First-principles data

With PBEsol, we obtain for a Pb-on-Li substitution (site 1 of 2) in Li2TaNbO6 (space group R3, no. 146) (1 in 8) a cell length a of 5.287 angstrom, a unit cell dimension c of 13.76 angstrom, an avg. dopant–NN distance (6 neighbors) of 2.505 angstrom and a per-atom volume change ΔV/V0 of 5.624 %.
Calculations on Al2SeS (space group P6_3mc, no. 186) with optB88-vdW yield a me* of 0.49 m0.
Calculations on a neutral vacancy on the As sublattice in CaBe2As2 (space group P-3m1, no. 164) (45-atom cell) with PBE (remark: doubtful) yield a total spin moment ms of the cell of 0.490 Bohr magnetons and a largest atomic spin magnetic moment of 0.011 Bohr magnetons.
Calculations on a corundum-type Rh2O3(0001) slab (9.2 Å film) with LDA (remark: doubtful: it includes the strain energy of another functional's geometry) yield a specific surface energy of 1.8 J/m².
Calculations on a Zr-on-Pa substitution in Pa3Sb4 (space group I-43d, no. 220) (16.7% Zr) with WC yield a mean density of states in a window of roughly ±0.4 eV centred on EF of 2.080 states/eV per atom.
Calculations on a FeNiB2(010) slab (space group Pmn2_1, no. 31) (10.4 Å film) with r²SCAN (remark: doubtful) yield a work function φ of 4.4 eV.
With r²SCAN, we obtain for a chalcopyrite-type CuPN2(110) slab (4.6 Å film) a CBM depth below vacuum of 4.0 eV.
With PBE, we obtain for a TiCo2Al(110) slab (space group P4/mmm, no. 123) (8.3 Å film) a specific surface energy of 1.8 J/m².
With r²SCAN, we obtain for a neutral vacancy on the Sn sublattice in A15 Zr3Sn (32-atom cell, Sn-rich) a defect formation enthalpy ΔHf of 4.4 eV.
With LAK, we obtain for Cl substituting for S (next to 3 Cd and 1 Hg) in Cd2HgS2Te (space group P3m1) (1 in 8) (remark: doubtful: it includes the strain energy of another functional's geometry) a substitutional energy of 0.0 eV.
With r²SCAN+D3(BJ)-ATM, we obtain for TaWS4 (space group Cm, no. 8) a ΔHf of -1.1 eV/atom.
With LDA, we obtain for the (001) facet of stishovite (SiO2) (space group P4_2/mnm, no. 136) (5.3 Å film) a VBM depth below vacuum of 8.2 eV. In experiments on SiO2 (amorphous), the ionisation energy is 9.4 eV.